With r²SCAN, we obtain for an isolated Ru solute atom in monoclinic hafnium zirconium nitride Hf5ZrN5 (space group #12) a Ru solution enthalpy of 2.02 eV, an enthalpy of solution of Ru at saturation of 3.37 eV and a volume change per Ru solute atom of -4.9 Å³.